DFT results

At the LDA level, Sn at the Sb position (next to 2 Ga and 2 In) in ordered In₀.₂Ga₀.₈P₀.₄Sb₀.₆ in Cm, no. 8 (1 in 9) shows a density of states within about 0.4 eV of the Fermi level of 0.077 states/eV per atom.
At the v2-sregTM level, Ga substituting for Ge in orthorhombic Cu2GeSe3 in Imm2 (1 in 5) shows a density of states within about 0.4 eV of the Fermi level of 0.251 states/eV per atom.
According to r2SCAN+SOC, Pd at the Rh position (site 2 of 2) in La₈Rh₅Ag in I-4, no. 82 (1 in 10) has a density of states within about 0.4 eV of the Fermi level of 0.680 states/eV per atom.
According to LDA, Mn₅Te₆ in R-3, no. 148 has a density of states within about 0.4 eV of the Fermi level of 0.988 states/eV per atom, a spin polarisation near the Fermi level of -33.31 % and a largest spin moment on one atom of 3.167 μB.
At the PBEsol level, Cu substituting for Au (site 4 of 4) in Ca3Au8Si3 in P-1 (1 in 16) shows a density of states within about 0.4 eV of the Fermi level of 0.365 states/eV per atom.
At the PBEsol level, InCr₃VTe₈ in R3m, no. 160 shows a density of states within about 0.4 eV of the Fermi level of 0.373 states/eV per atom, a spin polarisation near the Fermi level of 58.54 % and a largest spin moment on one atom of 2.922 μB.
According to PBEsol, Hf5CuPb3 in P63/mcm has a density of states within about 0.4 eV of the Fermi level of 0.715 states/eV per atom.
According to PBEsol, a neutral C monovacancy (next to 3 Hf and 3 Ta) in Hf₃Ta₄NbC₈ in P2/m, no. 10 (32-atom cell) has a density of states within about 0.4 eV of the Fermi level of 0.305 states/eV per atom.
According to r²SCAN, Y₂V₂O₇ in Fd-3m, no. 227 (remark: doubtful: the average over energy may be far from the value at the Fermi level itself, and can even change the other way) has a density of states within about 0.4 eV of the Fermi level of 0.229 states/eV per atom.
At the vdW-DF3-opt1 level, a neutral Hf monovacancy (next to 2 C and 4 N) in Hf₃TaC₂N₂ in Cmmm, no. 65 (32-atom cell) shows a density of states within about 0.4 eV of the Fermi level of 0.233 states/eV per atom.
According to LDA, Ag at the Pd position (site 2 of 4) in Co₃Pd₂ in P3m1, no. 156 (25% Ag) has a density of states within about 0.4 eV of the Fermi level of 1.071 states/eV per atom, a spin polarisation near the Fermi level of -57.94 %, a net spin moment of the cell of 10.98 μB and a largest spin moment on one atom of 1.883 μB.
According to PBEsol, Ge at the Ga position (site 1 of 3) in Ca₄MgGa₃ in P4/mmm, no. 123 (1 in 12) has a density of states within about 0.4 eV of the Fermi level of 0.477 states/eV per atom.